Computed values

Compound	Symmetry	Theory	Remark	Volume [A^3/atom]
AlNi2Cu5	C2/m	DFT (PBEsol)	-	11.3
intermetallic LaCrRh6	P4/mmm	hybrid DFT (HSE06)	-	15.0
KBrCl6	C2/m	DFT (PBEsol)	doubtful: it relaxed to a cell whose proportions differ from the given one's by over 8%	30.1
Ca1 Cu2 Mg2 N6 Si2 Sr1	C2	DFT (r2SCAN)	-	12.2
VIr2Zn	P4/mmm	vdW-DF-cx	-	13.6
Al5 As2 P2 Sb1	C2	MACE-MPA-0 (machine-learned potential)	-	23.2
intermetallic Pd2PtNi5	Cmmm	DFT (PBEsol)	-	12.2
intermetallic ScHfCoNi	F-43m	MACE-MPA-0 (machine-learned potential)	-	15.7